formula  method  result
TiC/HfO2 (1.8 nm)/SiO2 (0.74 nm) stack with 1 Al in the cap plane, 2 N in the O plane and 4 Hf in the contact plane  drift-diffusion with the PBEsol barrier (HSE06 oxide band edges)  transistor threshold voltage VTH 0.0497 V; channel carrier density ns 9.89 10¹²/cm²
WC on 2.6 nm HfO2 and 0.7 nm SiO2  Ours   (PBE)  transistor threshold voltage VTH -0.113 V; log₁₀ of the gate current density Jg -5.41 A/cm²; channel carrier density ns 11.4 10¹²/cm²; effective work function (EWF) 4.10 eV; interfacial work of separation 1.86 J/m^2
TaC electrode on the HfO2/SiO2 bilayer (2.6 nm/0.4 nm) with 2 N at the O plane and 1 Y at the cap plane  Ours   (r2SCAN)  transistor threshold voltage VTH 0.127 V; log₁₀ of the gate current density Jg -4.93 A/cm²; effective work function (EWF) 4.33 eV
ZrN/HfO2/SiO2 structure (t_HfO2 = 1.8 nm, t_SiO2 = 0.7 nm) containing 1 cap-plane Zr, 3 O-plane N, 4 contact-plane Sc and 2 second-plane C atoms  Ours   (LDA)  transistor threshold voltage VTH -0.235 V; effective work function (EWF) 3.97 eV; interfacial work of separation 7.30 J/m^2